Calculated properties

According to AM05, tetragonal Na₃RhO₄ in No. 139 has a total magnetic moment per atom of 0.25 μB/atom.

According to DFT-LDA, orthorhombic Co₃GeSi in No. 63 (ferromagnetic configuration) has a total magnetic moment per atom of 0.18 μB/atom.

According to r²SCAN+SOC, tetragonal Fe₃Al in No. 139 has a total magnetic moment per atom of 1.74 μB/atom. As measured, Fe3Al (Fm-3m) has a saturation moment per atom of 1.3 μB.

At the GGA-PBEsol level, rhombohedral KPrS₂ in No. 166 (biaxially strained by +0.8% in the (0001) plane) shows a total magnetic moment per atom of 0.50 μB/atom.

At the r2SCAN meta-GGA level, triclinic FeCo₃Pd in No. 2 (+1.5% strain applied along the [010] axis) shows a total magnetic moment per atom of 1.73 μB/atom.

According to GGA-PBEsol, monoclinic Ca₃Mn₂N₄ in No. 12 (↑↓↑↓ spin stacking of (010) planes) has a total magnetic moment per atom of 0.00 μB/atom.

According to HSE12s, tetragonal Ag₄Ni₄Bi in No. 139 (cell parameters taken from Ag₄Cd₄Bi) has a total magnetic moment per atom of 0.46 μB/atom.

According to MN15-L, Mo3Co3Ru2 in Pmm2 has a total magnetic moment per atom of 0.77 μB/atom.